According to HSE06 hybrid DFT, the tetragonal intermetallic Ta$_{6}$CrRu (100) surface in No. 139 (4.5 Å thick layer) has a computed energy gap of 0.00 eV. At the r2SCAN+SOC level, the monoclinic intermetallic LaAgCu (100) surface in No. 12 (8.1 Å thick layer) shows a work function Φ of 2.59 eV. According to HSE06 hybrid DFT, a substitutional Y impurity at the La site (next to 3 S and 3 Se) in rhombohedral La$_{8}$AsSe$_{4}$S$_{3}$ in No. 166 (substitution level 1/16) has a substitution energy of 0.53 eV. At the PET-OMat-S (machine-learned potential) level, Mg2Hg2STe3 in Pm shows a G$_{VRH}$ of 11.94 GPa, a VRH-averaged elastic modulus E of 32.23 GPa, a frequency of the highest optical mode at Γ in the computed cell of 342.9 cm⁻¹, a Mg$_{4}$STe$_{3}$–Hg$_{4}$STe$_{3}$ mixing energy (R3m endmembers as reference) of 7.378 meV atom⁻¹, an isotropic Poisson ratio (VRH) of 0.350 and an isotropic aggregate V$_{P}$ of 3.074 km s⁻¹. According to SevenNet-0 (machine-learned potential), hexagonal intermetallic Hf$_{3}$Pd$_{2}$In$_{3}$ in No. 189 (remark: without LO-TO splitting) has a highest Γ-point phonon frequency of 154 cm⁻¹. At the OFR2 level, monoclinic Zn$_{2}$CdHgTe$_{2}$Se$_{2}$ in No. 5 (remark: doubtful: it includes the strain energy of another functional's geometry) shows a ΔH$_{f}$ of -0.48 eV per atom. According to HISS, the (100) surface of ScHfSn in P4/nmm (10.5 Å film) has a computed energy gap of 0.00 eV. According to DFT (PBEsol), the tetragonal ZrCuSiP (100) surface in No. 129 (7.1 Å thick layer) has a work function Φ of 4.72 eV. According to DFT (PBEsol), a substitutional Sc impurity at the Ti site in L12 TiPd$_{3}$ (25% Sc substitution) (remark: doubtful: the average over energy may be far from the value at the Fermi level itself, and can even change the other way) has a DOS within ~0.4 eV of E$_{F}$ of 0.304 states/eV per atom. At the r2SCAN+rVV10 level, orthorhombic ordered AgTe$_{0.5}$S$_{0.5}$ in No. 36 shows a DOS within ~0.2 eV of E$_{F}$ of 0.106 states/eV per atom. At the DFT (PBEsol) level, rhombohedral Ga$_{4}$BP$_{5}$ in No. 160 shows a mean atomic volume of 18.4 Å^3/atom. At the HSE06+D3 level, GeSbSe in C2/m shows an average spacing between neighboring layers of 5.840 angstrom. According to vdW-DF3-opt1, monoclinic technetium platinum oxide TcPtO$_{4}$ in No. 14 has a computed energy gap of 0.00 eV. According to r2SCAN+D3(BJ)-ATM+SOC, the orthorhombic intermetallic WPd$_{4}$Au (110) surface in No. 47 (4.5 Å thick layer) (remark: doubtful: the average over energy may be far from the value at the Fermi level itself, and can even change the other way) has a DOS within ~0.2 eV of E$_{F}$ of 0.587 states/eV per atom. According to PET-OMat-S (machine-learned potential), Zr4Ta2NiGe2 in Amm2 has an isotropic aggregate V$_{S}$ of 2.713 km s⁻¹ and a θ$_{D}$ from the mean sound velocity of 340.2 K. According to r2SCAN meta-GGA, Bi substituting for Sn (site 1 of 4) in SnSiGe2 in P3m1 (1 in 12) has a substitution energy of 1.14 eV.